Simulation summary

formula, symmetry, system, experiment, method, result
Cr2Cl3I3, Amm2, -, -, rev-vdW-DF2, net magnetic moment μ 0.75 μB/atom
LiLaSb2O7, #119, -4.5% equibiaxial strain in (001), -, LDA, directional harmonic mean hole mass ⟨1/m_h*⟩⁻¹ 1.769 mₑ; average in-plane stress (tensile positive) -6.861 GPa
ordered Ge0.2Sn0.8, #166, "uniaxial ε_[010] = +2.4%, ε_⊥ = 0", -, PBEsol, density of states N(E) averaged over approximately E_F ± 0.2 eV 0.091 states/eV per atom
NiAu7, Fm-3m, -, -, r2SCAN, ΔH_f 0.07 eV per atom
half-Heusler LiZnP, -, -, -, mBJ, calculated smallest direct gap 2.591 eV
HfTi2N3, I4/mmm, -, -, SevenNet-0 (machine-learned potential), lowest zone-center optical phonon frequency (negative if imaginary) 106.2 cm⁻¹
Cu2S, #96, uniaxially strained by -0.5% along [110], -, r2SCAN+D3(BJ)-ATM, m_e* 0.29 mₑ
SiC, P63/mmc, -, "SiC (α (mainly 6H), P63mc): band gap 2.86 eV (298 K)", rev-vdW-DF2, calculated VBM–CBM gap 0.72 eV